Q: What does GGA-PBEsol give for orthorhombic Ti-Au-In-Ga compound TiAuInGa (Pmmm)?
A: The volume is 17.2 Å³ per atom.

Task: estimate the r2SCAN+rVV10 result for monoclinic MoO₂I₂ (C2/c).
Answer: volume 24.7 Å³ per atom

Q: What does r²SCAN give for cubic Mo-Bi compound Mo₃Bi (Pm-3n)?
A: The volume is 17.3 Å³ per atom.

Task: estimate the BEEF-vdW result for cubic Ru-Pd compound RuPd₃ (Pm-3m).
Answer: volume 15.2 Å³ per atom

Task: estimate the LDA result for VMoSi2C4 (P3m1).
Answer: volume 10.8 Å³ per atom

Q: What does GGA-PBEsol give for trigonal OsMn₂C₆As₆ (P-31m)?
A: The volume is 20.0 Å³ per atom.

Task: estimate the r²SCAN result for MnCuP4 (P2/m).
Answer: volume 13.8 Å³ per atom

Task: estimate the r²SCAN result for tetragonal ordered Cd₀.₅Hg₀.₅Te (P-4m2) (2:2 superlattice).
Answer: volume 35.4 Å³ per atom